tetragonal Mg-Zn-Y-Mn compound MgZn5Y4Mn2 (I4mm) was studied in PET-OMat-S (machine-learned potential), where its highest zone-centre vibration of the computed cell equals 273.1 cm⁻¹.
Within r²SCAN, rhombohedral calcium indium lead bromide CaIn2PbBr6 (R3) ([0001] axis strained by +3%, remaining dimensions unchanged) (remark: without LO-TO splitting) is found to have a top optical phonon of 174 cm⁻¹.
tetragonal zirconium titanium silicide ZrTiSi (I4/mmm) was studied in PBEsol, where its resistivity at 300 K equals 31.1 μΩ cm.
monoclinic sodium lithium zirconium selenide NaLiZrSe3 (C2/m) ((001) in-plane biaxial strain of -1.6%) was studied in DD-RSH-CAM, where its calculated band gap equals 2.03 eV.